- Fe3Co4Ge in P4/mmm, (100) surface, ending in Fe2Co2 over FeCo2Ge and, on the other side, ending in FeCo2Ge over Fe2Co2: DFT-r2SCAN mean specific surface energy 2.33 J m⁻², mean direction-averaged surface stress (tensile positive) 3.1 N/m
- Ni2 O7 Sc2 in Fd$\bar{3}$m, (110) face, outermost layer a half layer of O, subsurface a half layer of NiSc, a half layer of O and NiScO$_{3}$, from the bulk band edges: r2SCAN+U electron affinity 5.79 eV